r2SCAN+rVV10 run on antipolar o-HfO₂ (Pbca) with 12.5% In cation substitution compensated by 3.12% vacancies on the O sublattice, zero stress, one Hf₂₈In₄O₆₂ special quasirandom structure (SQS) (remark: not checked against measurements) finished: calculated band gap E_g (counting any defect levels) = 4.00 eV
HSE06 run on tetragonal (P42/nmc) Hf0.5Zr0.5O2 with S on 3.12% of the anion sites, zero stress, one Hf₁₆Zr₁₆O₆₂S₂ special quasirandom structure (SQS) (remark: not checked against measurements; the tetragonal cell is distorted, and is tetragonal only on average) finished: calculated band gap E_g (counting any defect levels) = 4.26 eV
HSE06 on r2SCAN+rVV10 geometries run on polar orthorhombic (Pca21) Hf0.5Zr0.5O2 with Al on 6.25% of the cation sites and compensating vacancies on 1.56% of the O sites, (111) film at 0% biaxial strain, one quasi-random Hf15Zr15Al2O63 cell, uniform polarization reversal with the polar and spacer layers swapping roles (remark: the band's highest image may be no saddle; another path to the same state is lower) finished: calculated band gap E_g (at the transition state) = 5.15 eV
optB86b-vdW run on 5-layer stack of WS2 in AbA BcB CbC BcB AbA stacking, stacking notation starts at the bottom, capitals mark anions (remark: not checked against measurements) finished: calculated band gap E_g = 1.10 eV
r2SCAN+rVV10 run on Zn-Zr co-doped wurtzite GaN with 12.5% Zn and 12.5% Zr on the cation sites, zero stress, one Ga₃₆Zn₆Zr₆N₄₈ special quasirandom structure (SQS) (remark: the same calculation in HSE06 missed its lab check) finished: calculated band gap E_g (counting any defect levels) = 1.71 eV
HSE06 on r2SCAN+rVV10 geometries run on Pca2₁ HfO₂ with 3.12% Sr on cation sites, compensated by vacancies on 1.56% of O sites, (111) film, +2% biaxial strain, Hf₃₁SrO₆₃ SQS cell, homogeneous polarization switching via Pbcm with O crossing the cation planes finished: calculated band gap E_g (at the transition state) = 5.05 eV
HSE06 on r2SCAN+rVV10 geometries run on polar orthorhombic (Pca21) ZrO₂, (001) film at +3% in-plane biaxial strain, single-domain switching, polar and nonpolar (spacer) layers trading places finished: calculated band gap E_g (at the transition state) = 5.62 eV
PBEsol run on antipolar o-HfO₂ (Pbca) with 6.25% Al cation substitution compensated by 1.56% vacancies on the O sublattice, zero stress, one Hf₃₀Al₂O₆₃ special quasirandom structure (SQS) (remark: not checked against measurements) finished: calculated band gap E_g (counting any defect levels) = 3.75 eV
r2SCAN+rVV10 run on Zn+Zr co-substituted rocksalt AlN (cation-site fractions: 12.5% Zn, 12.5% Zr), zero stress, one Al₃₆Zn₆Zr₆N₄₈ special quasirandom structure (SQS) (remark: the same calculation in HSE06 missed its lab check) finished: calculated band gap E_g (counting any defect levels) = 1.75 eV
r2SCAN+rVV10 run on untwisted (0°) bilayer of PtSe₂ atop SnS₂ with the stacking sequence AbC AbC, anion positions in capital letters, lowest plane first, strained to remove the lattice mismatch (remark: not checked against measurements) finished: calculated band gap E_g = 0.67 eV
r2SCAN run on tetragonal (P42/nmc) ZrO2 with Al on 9.38% of the cation sites and V on 9.38% of the cation sites, stress-free, one quasi-random Zr26Al3V3O64 cell (remark: not checked against measurements; the tetragonal cell is distorted, and is tetragonal only on average) finished: calculated band gap E_g (counting any defect levels) = 2.55 eV
DD-PBE0 on r2SCAN+rVV10 geometries run on TiO₂ in the rutile structure, (001) layer biaxially strained by +1%, I212121 space group (remark: not checked against measurements; its symmetry isn't settled) finished: calculated band gap E_g = 3.06 eV
HSE06 on r2SCAN+rVV10 geometries run on wurtzite Al₀.₆₇Sc₀.₃₃N doped with 12.5% Y on the cation sites, unstressed, one Al₂₆Sc₁₆Y₆N₄₈ SQS, uniform polarity inversion across the flat-layer hexagonal state finished: calculated band gap E_g (at the transition state) = 2.26 eV
r2SCAN+rVV10 run on rutile TiO₂–GeO₂ with (100) superlattice ordering, 2 and 2 cation planes in turn, stress-free, space group Pmn21 (remark: not checked against measurements) finished: calculated band gap E_g = 2.09 eV
DD-PBE0 on r2SCAN+rVV10 geometries run on CaTiO₃ perovskite, P21/m phase under (001) epitaxial strain to match LaNiO₃ (remark: not checked against measurements) finished: calculated band gap E_g = 3.87 eV
PBEsol run on cubic zinc-blende GaN with 50% of the cations substituted by Gd, zero stress, one Ga₂₄Gd₂₄N₄₈ special quasirandom structure (SQS) (remark: the same calculation in HSE06 missed its lab check; 4f levels left out) finished: calculated band gap E_g (counting any defect levels) = 1.45 eV